Computed values

formula	symmetry	case	functional	remark	result
SiH₂(CH₃)₂(ads) → SiH(CH₃)₂(ads) + H(ads) on the Co(0001) surface	-	-	harmonic transition-state theory on RPBE//rev-vdW-DF2	it probably has a faster way to split; no saddle was found on the path; further bonds break past the saddle; the reactant is unbound in this method, so this means little	decadic logarithm of the forward rate coefficient in s⁻¹ at 200 °C 13.0; decadic logarithm of the forward rate coefficient in s⁻¹ at 300 °C 13.1; decadic logarithm of the forward rate coefficient in s⁻¹ at 400 °C 13.1
SiH₃ adsorbed on Rh(211) precovered with hexafluoroacetylacetonate at 1.7 per nm²	-	1.78 nm² cell, hfac: hexafluoroacetylacetonate	optB88-vdW//rev-vdW-DF2	the same calculation in rev-vdW-DF2 missed its lab check on clean surfaces; an adsorbed state may be short-lived; the layer has a lower arrangement that the search missed; the search may have missed a lower arrangement of the layer	formation energy (reference species: SiH₄(g), H₂(g)) -2.28 eV
Si(100)-(2×1), with one H on each dimer atom	-	etch step F2(g) → F (on a further Si and a further Si) + F (on the site's neighbour Si), with the surface's Si-Si parted (the first reaction of F2 near the Si-Si dimer bond of (*Si)2(*SiH)SiH; biaxially strained by -2%), 1.14 nm² cell	r2SCAN+rVV10	not checked against measurements	reaction energy from separated reactants to product -5.92 eV
beta-gallium oxide	C2/m, no. 12	defect pair of C substituting for O and Be substituting for Ga (C(O)–Be(Ga)), charge 0, spin 1/2, on the Ga site with 4 O at a mean 1.84 Å and the O site with 3 Ga at a mean 1.87 Å, about C1 symmetry, nucleus: Ga with 4 O at 1.81 to 2.01 Å, 2.83 Å from the atom with the most spin	HSE06	this charge is never the stable one; the isotropic part lacks core polarization	isotropic hyperfine parameter a(⁶⁹Ga) 88.8 MHz; b(⁶⁹Ga) (axial hf term, A∥ = a + 2b) 6.04 MHz
bixbyite indium oxide	Ia3̄, no. 206	defect pair of Ga substituting for In and C substituting for O (Ga(In)–C(O)), charge +3, spin 1/2, on the In site with 6 O at a mean 2.19 Å, about C1 symmetry, nucleus: In with 5 O at 2.09 to 2.20 Å, with the most spin	HSE06	probably depends on the cell's size; the isotropic part lacks core polarization	A(¹¹⁵In) principal value (smallest in magnitude) 799 MHz; ¹¹⁵In A-tensor principal component (middle in magnitude) 800 MHz; ¹¹⁵In HFC tensor principal value of greatest magnitude 839 MHz
monoclinic HfO₂(001) after fluorination, with 7.6 F atoms/nm² in bridge sites	-	Cl atom (bonded to Hf of the surface) of reacted SiCl4 (split into Cl3Si (on Hf and O) and Cl (on Hf)), coverage 0.95 per nm²	PBEsol ΔSCF on r2SCAN+rVV10 geometries	not checked against measurements; one of several forms of this termination; the surface is metastable, as it has a lower form; other products may be lower	Cl 2p3/2 XPS chemical shift referenced to the Cl atom bonded to Si in the free SiCl₄ molecule -3.00 eV
formation of Si(CH₃)₃ and CHF₃ from SiH(CH₃)₃ and CF₃ via gas-phase abstraction	-	-	r2SCAN-D4//ωB97X-D3(BJ)	the same calculation in ωB97M-V missed its lab check on activation energies	enthalpy of the doublet transition state relative to the separated reactants at 298 K 2.8 kJ mol⁻¹
Mn solute at the Σ13 (510)/[001] symmetrical tilt grain boundary of bcc Mo	-	substituting for Mo 3.0 Å from the boundary plane, one solute atom per 0.76 nm²	r²SCAN	this method missed its lab check	segregation energy relative to a substitutional site in bulk Mo (negative = favorable segregation) -0.04 eV
AgSbP₂Se₆ monolayer, CuInP₂S₆ structure type	-	relaxed from a polar start, dipole pointing down	r²SCAN	not checked against measurements; it has no polar well	absolute VBM position (referenced to the vacuum above) -5.644 eV; conduction-band minimum (CBM) measured from the upper-surface vacuum level -4.018 eV
hexagonal lanthanum oxide	-	defect pair of Y substituting for La and Ge substituting for La (Y(La)–Ge(La)), charge 0, spin 1/2, about Cs symmetry, nucleus: La with 7 O at 2.38 to 2.72 Å, 3.91 Å from the atom with the most spin, mean of 2 alike	PBEsol on HSE06 geometries	this charge is never the stable one; the isotropic part lacks core polarization	A_iso(¹³⁹La) 10.7 MHz; axial component T of the ¹³⁹La A-tensor (A∥ = a_iso + 2T) 1.37 MHz
tungsten disilicide	I4/mmm, no. 139	Hf diffusion by exchange with a vacancy, on W's site, paired with a vacancy of W	r²SCAN	not checked against measurements; an upper bound; activation energies built on it missed their lab check	activation energy for migration within the (001) plane 6.99 eV; upper bound on the 3D migration barrier 9.68 eV; highest transition-state energy among the impurity hops, referenced to the ground-state impurity–vacancy complex 5.06 eV
nickel disilicide	Fm3̄m, no. 225	Pd substituting for Si (Pd(Si)), rich limits set by the pure elements or spontaneous vacancies, ignoring other compounds	RPBE on r2SCAN geometries	not checked against measurements; may not be converged with the cell's size	defect formation energy of dissolved Pd, Ni-rich chemical potentials, bulk Pd reference -1.22 eV; defect formation energy of dissolved Pd, Si-rich chemical potentials, bulk Pd reference -0.75 eV
polar orthorhombic (Pca21) Hf0.5Zr0.5O2 with Mg on 6.25% of the cation sites and compensating vacancies on 3.12% of the O sites	-	(001) film at 0% biaxial strain, one quasi-random Hf15Zr15Mg2O62 cell, uniform polarization reversal with the polar and spacer layers swapping roles	r2SCAN+rVV10	this method missed its lab check; real films switch at far lower fields	intrinsic coercive field from the maximum slope of the switching path, forward 9.0 MV/cm; theoretical intrinsic coercivity from the steepest slope of the polarization-reversal path, backward 4.0 MV/cm
amorphous In-Ga oxide (In:Ga = 1:1)	-	O atom (bonded to 1 In and 2 Ga; to 1 In and 3 Ga without the defect; 3.82 Å from the defect) at interstitial H (charge -1; as a hydroxyl; nearest metals Ga at 2.4 Å, In at 2.5 Å, In at 2.6 Å, Ga at 2.6 Å and Ga at 2.8 Å)	r²SCAN	such values missed their lab check; a learned potential made the glass; it may ionize in a larger cell; metals trap two of the electrons, and in HSE06 such forms are almost never as stable as charge +1; includes a lasting rearrangement of the glass	¹⁷O NMR quadrupolar coupling parameter C_Q 5.03 MHz; quadrupole asymmetry parameter η 0.09
amorphous Ga-Zn oxide (Ga:Zn = 1:1)	-	O atom (bonded to 2 Ga and 1 Zn; 2.97 Å from the defect) at interstitial H (charge -1; as a hydroxyl; nearest metals Ga at 2.3 Å, Zn at 2.4 Å, Zn at 2.6 Å, Zn at 2.7 Å and Zn at 2.9 Å)	LAK on r2SCAN geometries	such values missed their lab check; a learned potential made the glass; metals trap two of the electrons	¹⁷O NMR quadrupolar coupling parameter C_Q 4.45 MHz
interstitial O atom in the vicinity of the a-HfO₂/a-Al₂O₃ interface	-	5.8 Å into the amorphous HfO2 from interface 1, bonded to 3 Hf + 1 O at charge +2, bonded to 4 Hf at charge -2	HISS	one site in one model; shallow levels aren't counted; includes a wider rearrangement of the stack; the defect moves or rebonds away from this site; its depth differs with its charge	most stable defect charge state with the Fermi energy at the amorphous HfO₂ valence-band edge 2 e; defect charge state with the Fermi level at the conduction band edge of amorphous HfO₂ -2 e
In-Ga-Zn oxide (amorphous, 3:1:1 metal atomic ratio)	-	O atom (bonded to 3 In and 1 Ga; 2.47 Å from the defect) at an O vacancy with one H 2.8 Å away (charge -1; as H on metal; the missing O was bonded to 3 In; the metals nearest to the vacant site are In at 1.6 Å, In at 1.8 Å, In at 2.3 Å, In at 3.2 Å and Ga at 3.6 Å)	r²SCAN	not checked against measurements; a learned potential made the glass; it may ionize in a larger cell; metals trap two of the electrons, and in HSE06 such forms are almost never as stable as charge +1; without the cell's charged background, about 0.2 eV higher per unit of positive charge; with the core hole its sign may differ	initial-state O 1s core-level shift (CLS) from the mean O binding energy in the defect-free film 0.36 eV; initial-state contribution to the O 1s binding energy shift, referenced to the same atom with no defect present -0.05 eV
In-Ga-Zn oxide (amorphous, 1:3:2 metal atomic ratio)	-	hydroxyl's H at interstitial H (charge +1)	r²SCAN	such values missed their lab check, which had only other elements; a learned potential made the glass; some sites include a lasting rearrangement of the glass	²H C_Q magnitude (mean of the 3 sites on O bonded to 1 Ga and 2 Zn) 0.200 MHz; ²H C_Q magnitude (mean of the 6 sites on O bonded to 1 In and 1 Ga) 0.242 MHz; size of the quadrupole coupling C_Q of ²H (mean over the 4 sites where its O is bonded to 1 In, 1 Ga and 1 Zn) 0.260 MHz; ²H C_Q magnitude (mean of the 3 sites on O bonded to 1 In and 1 Zn) 0.246 MHz; ²H C_Q magnitude (mean of the 5 sites on O bonded to 1 In and 2 Zn) 0.255 MHz
CoF₂ (bulk)	P42/mnm	etch reaction CoF2(s) + 2 HCl(g) → CoCl2(g) + 2 HF(g)	HSE06-D3(BJ)//r2SCAN+rVV10	only r2SCAN+rVV10 has a lab check's verdict	overall reaction energy, normalised to the number of atoms removed 1.94 eV
the reaction HCl* → Cl* + H* on Ni-terminated δ-Ni2Si(100) (axes b < a < c) precovered with 5.7 Cl per nm²	-	1.05 nm² cell	rev-vdW-DF2	this method missed its lab check on clean surfaces' barriers; an adsorbed state may be short-lived	energy barrier for the surface reaction from the adsorbed initial state 0.36 eV
uncovered (110) face of tantalum	-	N atom (in C4H12NSi; bonded to 2 C and Si, and to Ta of the surface) of reacted SiMe2(NMe2)2 (split into C4H12NSi (on Ta), C2H5N (on Ta) and H (on Ta)), coverage 0.81 per nm²	PBEsol ΔSCF on r2SCAN+rVV10 geometries	its lab check passed, but had no case like this; other products may be lower	N 1s BE (vs. EF, one-point calibration to experiment) 399.23 eV
GeO₂ film on the Ge(001) substrate	-	Ge atom (bonded to 4 O at 1.71 to 1.91 Å; 3.2 Å from the defect's centre; 3.2 Å into the amorphous GeO2 from the interface) at an O vacancy (charge 0; 4.9 Å into the amorphous GeO2 from the interface) in a stack	r2SCAN ΔSCF on HSE06 geometries	atoms' shifts narrowly missed their lab check; one small model of the interface; atoms move off their sites; a final state kept from drawing electrons into an empty level; includes this model's interface dipole; not converged with the cell's size	Ge 2p binding energy minus its mean over interior atoms of the germanium without the defect 2.60 eV
solution-phase equilibrium [Y(C₆H₆O₇)(H₂O)₅]⁺ ⇄ [Y(C₆H₅O₇)(H₂O)₅] + H⁺ (solvent: water)	-	ligand, in any protonation state: citrate	ωB97M-V/SMD//B3LYP-D4 with no outer waters and a literature proton hydration energy	this method missed its lab check; the method's mean absolute error on like measurements is 4.1 log units	acidity constant pK_a at 25 °C 1.6; standard reaction Gibbs energy at 25 °C 9.4 kJ mol⁻¹
In-Zn-O in the amorphous phase (In:Zn at. ratio 5:1)	-	O atom (bonded to 3 In; 3.74 Å from the defect) at interstitial H (charge +1; as a hydroxyl; nearest metals Zn at 2.4 Å, In at 2.7 Å, In at 2.8 Å, In at 3.0 Å and In at 3.5 Å)	r²SCAN	such values missed their lab check; a learned potential made the glass	¹⁷O NMR quadrupolar coupling parameter C_Q 5.45 MHz; quadrupole asymmetry parameter η 0.20
monoclinic (P21/c) ZrO2 with Ga on 3.12% of the cation sites and V on 3.12% of the cation sites	-	stress-free, one quasi-random Zr30GaVO64 cell	LDA	not checked against measurements	shortest lattice parameter of the pseudocubic cell 5.069 Å; intermediate pseudocubic lattice constant 5.151 Å; largest of the three pseudocubic cell lengths 5.240 Å
Si(001) surface with a 2×1 surface unit cell and Br termination	-	neutral In atom on Si's site, 2.36 nm² cell	r2SCAN+rVV10	this method missed its lab check	segregation energy from layer 9 to layer 6, negative if favorable -0.04 eV; energy of segregation from the ninth to the first atomic layer, with the Br of that site evolved as ½ Br₂ gas, negative when favourable 0.68 eV
low-density amorphous InGaZnO₄ (5.53 g/cm³)	-	interstitial H (charge 0; as H on metal; nearest metals Zn at 1.8 Å, In at 2.2 Å, In at 3.0 Å, Zn at 3.1 Å and Zn at 3.3 Å)	HSE06	not checked against measurements; a learned potential made the glass; the structure isn't a minimum in HSE06	energy relative to the mean of the two neighbouring charge states, positive if this form is never stable, counting only the hydride at -1 2.34 eV
an As vacancy near the interface of HfO2 on In-terminated InAs(001)	-	8.1 Å into the InAs from interface 1, the upper cation-terminated (001) face of InAs against HfO2, at a site bonded to 4 In	HSE06	one site in one model; this method missed its lab check	Et − Ev (+3/+1), InAs 0.07 eV; (+3/+1) charge transition level below the CBM of InAs 0.17 eV; (+3/+1) charge transition level above the a-HfO₂ VBM 2.63 eV; conduction band minimum of amorphous HfO₂ minus the (+3/+1) charge transition level 2.92 eV
RhF₆ adsorbed on (110)-oriented, Al/Rh-terminated RhAl after prior adsorption of 5.9 CH₃ per nm²	-	1.01 nm² cell	rev-vdW-DF2	a pose with a barely broken bond is lower; an adsorbed state may be short-lived; it may split as it lands	shortest bond from adsorbate Rh to surface Rh 2.95 Å; shortest F–Al bond length between adsorbate and surface 1.77 Å; longest intra-adsorbate Rh-F bond length 2.31 Å
gas-phase protolytic ligand exchange between NbBr₅ and (CH₃)₂NNH₂ forming Nb(CH₃N(CH₃)NH)Br₄ and HBr	-	-	PW6B95-D3(BJ)//ωB97X-D3(BJ)	the same calculation in ωB97M-V missed its lab check on activation energies	ΔH‡ (298 K, singlet path, vs. separated reactants) -16.5 kJ mol⁻¹
aluminum nitride	-	defect pair of Zr substituting for Al and Y substituting for Al (Zr(Al)–Y(Al)), in its lowest form at each charge	HSE06	not checked against measurements	hydrostatic strain-induced shift in formation energy for charge state q = -1 at ΔV/V = -1.5%, with EF at the valence band maximum 455 meV; hydrostatic strain-induced shift in formation energy for charge state q = -1 at ΔV/V = +1.5%, with EF at the valence band maximum -445 meV; change in defect formation energy at -2% biaxial strain in the (001) plane for charge state -1, with the Fermi level at the VBM 1464 meV; change in defect formation energy at +2% biaxial strain in the (001) plane for charge state -1, with the Fermi level at the VBM -1447 meV; change in defect formation energy at -1% strain under uniaxial stress along [100] for charge state -1, most favorable orientation, Fermi level at the VBM 253 meV; change in defect formation energy at +1% strain under uniaxial stress along [100] for charge state -1, most favorable orientation, Fermi level at the VBM -278 meV
perovskite-type SrZrO₃ co-doped on the Zr sublattice with 1 Sc and 1 Nb per 8 formula units	-	lowest arrangement found, stress-free, space group P-1, pseudocubic axes a ≤ b ≤ c	r2SCAN+rVV10	not checked against measurements	unit-cell dimension a 4.078 Å; unit cell parameter b 4.082 Å; cell parameter along the c axis 4.084 Å; V_cell/Z 68.00 Å3; average bond angle at the anions bridging octahedra 156.8 deg; maximum lattice angle deviation from 90° 0.3 deg